Simulation summary

Q: What does scalar-relativistic MP2 give for a free pair of neutral bromine and lutetium atoms (lowest state identified, spin-unrestricted SCF) (remark: unlike r2SCAN's)?
A: The net number of unpaired spins (0.9 Å apart) is 0.00 and the net number of unpaired spins (1 Å apart) is 2.

Q: What does PBEsol on HSE06 geometries give for an Au–B defect pair (Au_{Si}–B_{Si}) in c-Si (charge +1, spin 1/2, about C3v symmetry, nucleus: Si with 4 Si at 2.35 to 2.36 Å, 5.74 Å from the atom with the most spin, mean of 3 alike) (remark: sensitive to the k-mesh; the isotropic part lacks core polarization)?
A: The isotropic ²⁹Si hyperfine coupling a is -5.25 MHz and the axial ²⁹Si hyperfine coupling b (A∥ = a + 2b) is -1.56 MHz.

Task: estimate the r2SCAN result for an In atom (bonded to 5 O; 3.75 Å from the defect) at an O vacancy holding one H (charge +1; as H on metal; the missing O was bonded to 2 In and 2 Ga; nearest metals In at 2.2 Å, Ga at 2.4 Å, Ga at 2.4 Å, In at 2.8 Å and Ga at 3.4 Å) in amorphous indium gallium oxide with an atomic In:Ga ratio of 1:1 (remark: not checked against measurements; a learned potential made the glass; without the cell's charged background, about 0.2 eV higher per unit of positive charge; with the core hole its sign may differ).
Answer: initial-state In 1s binding-energy shift (relative to its element's mean in the defect-free film) -0.07 eV and initial-state In 1s binding-energy shift (relative to the same atom without the defect) -0.26 eV

Q: What does r²SCAN on r²SCAN+rVV10 geometries give for a surface Ti atom (bonded to H and 8 Si, and to P of the adsorbate; level with the adsorbate-free surface's top heavy atom) beside reacted PH3 (split into PH2 (on Si and Ti) and H (on Si and Ti)) on pristine (001) facet of C54-type TiSi2 (adsorbed at an areal density of 0.64/nm²) (remark: the thin slab distorts; the surface is metastable, as it has a lower form; other products may be lower)?
A: The Bader charge of Ti (ground state) is 1.31 e and the Bader charge of Ti (with the core hole, counting its charge) is 0.90 e.

Task: estimate the HSE06 result for Sn on In's site with added H near the interface of amorphous Al2O3 on bixbyite In2O3(001) (6.6 Å into the bixbyite In2O3 from interface 1) (remark: one site in one model).
Answer: net spin moment (charge state +2) 0.00 μB

Task: estimate the ωB97M-V//ωB97X-D3(BJ) result for the gas-phase reaction WCl5 + cyclo[CH2SiH2CH2SiH2] → W(CH2SiH2CH2SiH2Cl)Cl4 (second reactant: a molecular model of a carbosilane ring of two Si; surface modeled: a low-k organosilicate) (remark: not checked against measurements; strong spin-orbit coupling is left out).
Answer: reaction enthalpy at 298 K -116.5 kJ/mol, Gibbs energy of reaction at 100 °C and 1 bar -57.6 kJ/mol, Gibbs energy of reaction at 200 °C and 1 bar -40.7 kJ/mol, Gibbs energy of reaction at 300 °C and 1 bar -23.8 kJ/mol and Gibbs energy of reaction at 400 °C and 1 bar -7.0 kJ/mol

Task: estimate the r²SCAN with semicore states result for an O atom (bonded to 2 In and 2 Zn at 2.05 to 2.23 Å) in amorphous 2:1:1 indium-gallium-zinc oxide (pristine, quenched model 1) (remark: such values missed their lab check; a learned potential made the glass).
Answer: quadrupole coupling C_Q of ¹⁷O -2.32 MHz

Task: estimate the ωB97M-V//ωB97X-D3(BJ) result for the gas-phase dissociation CF3CHFCF3 → i-C3F7 + H (parent molecule: 1,1,1,2,3,3,3-heptafluoropropane) (remark: not checked against measurements).
Answer: bond dissociation energy at 0 K 4.32 eV

Q: What does PBEsol give for an Al monovacancy in TaAl3 [I4/mmm] (D0_22 structure) (remark: the same calculation in r2SCAN missed its lab check on diffusion in compounds)?
A: The migration barrier (in the basal plane) is 1.03 eV, the activation energy of diffusion, formation plus migration (in the basal plane, stoichiometric crystal at 300 °C) is 2.63 eV, the migration barrier counted from the lowest metastable state on its path (in the basal plane) is 0.58 eV, the migration barrier (along c) is 1.26 eV and the activation energy of diffusion, formation plus migration (along c, stoichiometric crystal at 300 °C) is 2.86 eV.

Q: What does PBEsol + harmonic transition-state theory on rescaled r²SCAN geometries and vibrations give for F_{i} migration in Mo [Im-3m] (remark: not checked against measurements; most of the impurity would be trapped at vacancies, so a measured diffusivity would be lower)?
A: The log10 of the diffusivity in m²/s (100 °C) is -9.9, the log10 of the diffusivity in m²/s (400 °C) is -8.6, the log10 of the diffusivity in m²/s (800 °C) is -8.0, the activation energy of diffusion (Arrhenius slope at 400 °C) is 0.21 eV and the log10 of the diffusion prefactor D0 in m²/s (400 °C) is -7.0.

Task: estimate the HSE06 on r²SCAN geometries result for an In atom (bonded to 5 O at 2.03 to 2.47 Å) in a-InGaZnO4 (low density, 5.24 g/cc) (pristine, quenched model 6) (remark: such values missed their lab check, which had only other elements; a learned potential made the glass).
Answer: quadrupole coupling C_Q of ¹¹⁵In 237 MHz

Q: What does RPBE on rescaled rev-vdW-DF2 geometries give for RuSi(110) (CsCl prototype, Ru/Si termination) with As on one Si site 2.1 Å deep (remark: the same calculation in rev-vdW-DF2 missed its lab check on pure metals)?
A: The substitution energy (As taken from gaseous AsH3 minus 3/2 H2, Si returned to solid Si) is 1.14 eV and the segregation energy (from the like site 4.2 Å deep, negative if this site is favored) is 0.03 eV.

Task: estimate the transition-state theory on rev-vdW-DF2//r²SCAN+rVV10 result for the reaction Si(OH)(OtBu)3 → C12H27O4Si* + H* (by O-H scission, opening one of the surface's Si-O bonds; Si(OH)(OtBu)3 = tris(tert-butoxy)(hydroxy)silane) on methyl-terminated amorphous SiO2 with residual OH (2.8 Si-CH3 and 1.4 OH per nm²), a model of SiOCH (surface cell area 1.45 nm², p = 10 Pa) (remark: this method missed its lab check on sticking probabilities; a lower path may exist; one patch of a glass that a learned potential made; the slab may have a lower form; with estimated vibrations).
Answer: log10 of the net rate per site in s⁻¹, ignoring competing reactions (150 °C) -9.6, log10 of the net rate per site in s⁻¹, ignoring competing reactions (250 °C) -8.6, log10 of the net rate per site in s⁻¹, ignoring competing reactions (350 °C) -7.9 and log10 of the net rate per site in s⁻¹, ignoring competing reactions (450 °C) -7.4

Task: estimate the PBE0-D3(BJ)/SMD//B3LYP-D4 result for the aqueous cleavage of the Si-N bond of Si(NH2)2-NH in the ring Si(NH2)2NH(SiH2NH)2 (a cluster model of silicon nitride) by HF with H3O⁺ (microsolvated by 3 additional H2O, c(preassociated etchant) = 1 mol/L, associative path) (remark: this method missed its lab check; probably overstates the barrier, as another protonated group would leave first; another path, with a much lower barrier, may be taken instead; ωB97M-V's Si-N barriers are far below those from measured etch rates).
Answer: Gibbs energy barrier at 25 °C (largest rise from the reactants or any minimum reached first) 25.4 kJ/mol and log10 of the Eyring rate per bond in s⁻¹ (25 °C, 1 mol/L of preassociated etchant) 8.3

Q: What does PBEsol on HSE06 geometries give for antisite As on the Ga sublattice in zincblende GaAs (charge +1, spin 1/2, about Td symmetry, nucleus: Ga with 4 As at 2.44 to 2.47 Å, 2.47 Å from the atom with the most spin, mean of 12 alike) (remark: the isotropic part lacks core polarization)?
A: The isotropic ⁶⁹Ga hyperfine coupling a is -5.50 MHz and the axial ⁶⁹Ga hyperfine coupling b (A∥ = a + 2b) is 0.70 MHz.

Q: What does r²SCAN+rVV10 give for a surface Rh atom (bonded to 9 Rh, and to Cl of the adsorbate; level with the adsorbate-free surface's top heavy atom; one of 10 alike) beside reacted GeCl4 (split into Ge (on Rh) and 4 × Cl (on Rh)) on bare Rh(111) (coverage 1.01 per nm²) (remark: other products may be lower)?
A: The shortest bond length Rh-Rh is 2.62 Å, the longest bond length Rh-Rh is 2.74 Å and the bond length Rh-Cl (to the adsorbate) is 2.43 Å.

Task: estimate the PBEsol on r²SCAN geometries result for Sn_{i} migration in MoSi2 [I4/mmm] (remark: not checked against measurements; a lower, disordered structure isn't counted).
Answer: migration barrier (within the (001) plane) 2.35 eV and upper bound on the migration barrier (in all three dimensions) 3.77 eV

Task: estimate the transition-state theory with Eckart tunneling on PBE0-D3(BJ)//ωB97X-D3(BJ) result for the gas-phase reaction Ru(C2H5)Cp(CO)2 + SiF(OSiH3)3 → RuCpF(CO)2 + Si(OSiH3)3(CH2CH3) (second reactant: a molecular model of a fluoride; surface modeled: silica) (remark: not checked against measurements; part of the path wasn't followed, so the barrier may be higher).
Answer: log10 of the rate constant in cm³ molecule⁻¹ s⁻¹ (100 °C, high-pressure limit) -45.3, log10 of the rate constant in cm³ molecule⁻¹ s⁻¹ (200 °C, high-pressure limit) -39.3, log10 of the rate constant in cm³ molecule⁻¹ s⁻¹ (300 °C, high-pressure limit) -35.3 and log10 of the rate constant in cm³ molecule⁻¹ s⁻¹ (400 °C, high-pressure limit) -32.5

Task: estimate the ωB97M-V//ωB97X-D3(BJ) result for the gas-phase dissociation SiH(NsBu2)⁻ → Si(NsBu2)⁻ + H (remark: not checked against measurements; a ground state's spin is unsure; more diffuse functions might bind the anion more).
Answer: dissociation energy at 0 K 3.21 eV

Task: estimate the DD-PBE0 on HSE06 geometries result for vanadium at the Zn position in zincite (ZnO) (charge +2, spin 1/2, about Cs symmetry, nucleus: Zn with 4 O at 1.94 to 2.10 Å, 3.28 Å from the atom with the most spin, mean of 4 alike) (remark: the isotropic part lacks core polarization).
Answer: isotropic ⁶⁷Zn hyperfine coupling a 4.42 MHz and axial ⁶⁷Zn hyperfine coupling b (A∥ = a + 2b) 0.32 MHz

Task: estimate the r2SCAN result for F on O's site in amorphous In2O3 (mean over sites) (remark: a learned potential made the glass; not checked against measurements; some sites trap no further electrons; some of its traps are shallow in r2SCAN, and may ionise in a larger cell).
Answer: transition level below conduction band (+1/-1) -1.31 eV

Q: What does r²SCAN+rVV10//rev-vdW-DF2 give for CHCO* dissociation to CHC* + O* at the (10-11) surface of ruthenium (remark: the same calculation in rev-vdW-DF2 missed its lab check)?
A: The activation barrier from the adsorbed reactant is 0.88 eV.

Task: estimate the transition-state theory on rev-vdW-DF2//r²SCAN+rVV10 result for the reaction HfCp2Me2 → Hf(C5H5)2Me* + Me* (HfCp2Me2 = bis(cyclopentadienyl)dimethylhafnium) at a full inhibitor layer of pyridine (bound by pyridine → C5H4N* + ½ H2; 4.7 per nm²) on bare W(110) surface (surface cell area 1.48 nm², p = 10 Pa) (remark: not checked against measurements; a higher saddle may lie on the way; the reference layer relaxed to a lower form; with estimated vibrations).
Answer: log10 of the net rate per site in s⁻¹, ignoring competing reactions (150 °C) -35.2, log10 of the net rate per site in s⁻¹, ignoring competing reactions (250 °C) -29.2 and log10 of the net rate per site in s⁻¹, ignoring competing reactions (350 °C) -25.1

Task: estimate the r2SCAN result for the D022 Al3Ti(112) / 2.4 O atoms per nm² / D022 Al3Ti(112) junction (listed from the bottom up, close-packed rows parallel, the two leads aligned) (remark: this method missed its lab check; an idealized interface; it has moments that may be an artifact).
Answer: work of separation (at the weakest cut) 2.45 J/m²

Task: estimate the a collision-limit estimate on PBE0-D3(BJ) result for the gas-phase reaction ZnMe(OH) → ZnMe + OH (remark: not checked against measurements).
Answer: log10 of an upper bound on the high-pressure rate constant in s⁻¹ (200 °C) -28.5, log10 of an upper bound on the high-pressure rate constant in s⁻¹ (300 °C) -20.6 and log10 of an upper bound on the high-pressure rate constant in s⁻¹ (400 °C) -15.0

Q: What does LAK on r²SCAN geometries give for a Zn atom (neighbours O at 1.91, 1.96, 2.11 and 2.13 Å; H at 1.68 Å; nearest metal Ga at 2.89 Å; 1.68 Å from the defect) at interstitial H (charge 0; as H on metal; nearest metals Zn at 1.7 Å, Ga at 2.0 Å, In at 2.9 Å, In at 3.0 Å and Ga at 3.2 Å) in amorphous In-Ga-Zn oxide (In:Ga:Zn = 2:1:2) (remark: a learned potential made the glass; the structure isn't a minimum in HSE06; this form is never the stable one in HSE06)?
A: The net s spin on the atom (in its PAW sphere) is -0.002 electrons, the net p spin on the atom (in its PAW sphere) is 0.008 electrons and the net d spin on the atom (in its PAW sphere) is 0.087 electrons.

Q: What does r2SCAN give for a free-standing 0.87 nm diameter [110] nanowire of CoSi2 [Fm-3m] (18 atoms/cell, cell formula Co6Si12)?
A: The density of states at the Fermi level is 0.357 states/(eV atom).

Task: estimate the PBEsol result for Au2Y [I4/mmm] (geometry optimized at the r²SCAN level).
Answer: mean Fermi velocity 7.45 ×10⁵ m/s

Task: estimate the r²SCAN+rVV10 result for Hf0.5Zr0.5O2 (polar orthorhombic Pca2₁) doped with La on 12.5% of the cation sublattice and charge-balanced by vacancies on 3.12% of O sites ((111)-oriented film, ε = +2% (biaxial), one Hf14Zr14La4O62 special quasirandom structure, monodomain, x1 along the long cell axis, x3 along P referenced to fluorite) (remark: not checked against measurements; the polar phase is strongly distorted).
Answer: piezoelectric constant e33 -0.63 C/m², piezoelectric constant e31 -1.61 C/m², piezoelectric constant e32 -1.53 C/m², piezoelectric constant e15 -0.28 C/m² and piezoelectric constant e24 0.56 C/m²

Q: What does TASK on r²SCAN+rVV10 geometries give for a P4mm BaTiO3(001) ferroelectric capacitor with RuO2-terminated SrRuO3(001) top and bottom electrodes in short circuit (tFE = 25 cation layers, BaO-terminated, cubic perovskite SrRuO3 strained to the FE lattice, sharp interfaces, single domain) (remark: not checked against measurements; sensitive to spin; a band edge is near the Fermi level in r2SCAN+rVV10, so carriers may spill into the film)?
A: The out-of-plane electric field in the film (negative if it opposes the polarization) is -2.1 MV/cm.

Q: What does RPBE on r²SCAN geometries give for Ni on Al's site at the top of the slip by 1/6[11-2] on (111) in Al [Fm-3m] (remark: not checked against measurements)?
A: The segregation energy (on the site nearest the fault plane, negative if bound) is 0.012 eV and the segregation energy (on the lowest site near the fault, negative if bound) is -0.032 eV.

Task: estimate the r²SCAN+rVV10 result for antipolar orthorhombic (Pbca) ZrO2 with Y on 6.25% of the cation sites, Si on 3.12% of the cation sites and compensating vacancies on 1.56% of the O sites (stress-free, one quasi-random Zr29Y2SiO63 cell).
Answer: effective coordination number of O 3.2 and mean bond length of O 2.116 Å